DFT results

We ran transition-state theory on HSE06-D3(BJ)//r2SCAN+rVV10 (no better than guessing on published processes) on the initial uptake of HfCl4 with no inhibitor on Cl-terminated Si(100)-(2×1) (one Cl per dimer atom) vs. a-SiO2 (4.1 OH/nm²) (P_prec = 10 Pa) (remark: r2SCAN+rVV10 missed its lab check on sticking probabilities; first steps on ideal surfaces, not a film's selectivity; one patch of a glass that a learned potential made; the limits are for a further step that takes 1 s or no time; the slab has a lower form; this approach missed its lab check on selectivity; uptake on Cl-terminated Si is rough) and found that its lower limit of log₁₀[r_uptake(Cl-terminated Si)/r_uptake(SiO2)] at 150 °C is -37.4, its lower limit of log₁₀[r_uptake(Cl-terminated Si)/r_uptake(SiO2)] at 250 °C is -33.3, its lower limit of log₁₀[r_uptake(Cl-terminated Si)/r_uptake(SiO2)] at 350 °C is -30.5, its upper-bound log10 relative uptake rate on Cl-passivated Si with respect to SiO2 at 150 °C is -27.7, its upper-bound log10 relative uptake rate on Cl-passivated Si with respect to SiO2 at 250 °C is -23.3 and its upper-bound log10 relative uptake rate on Cl-passivated Si with respect to SiO2 at 350 °C is -20.3.